DFT results

Li8O6Zr [R-3]; r2SCAN; electron band mass: 3.10 m₀
BaCaNb4O12 [P4/mmm]; r2SCAN; electron DOS mass mde: 1.6 m₀; effective density of states in the conduction band at 300 K: 5.2e+19 per cm³; energy separation to the next conduction band: 0.00 eV; mh: 2.2 m₀; valence band DOS mass: 8.4 m₀; 300 K effective density of valence-band states NV: 6.2e+20 per cm³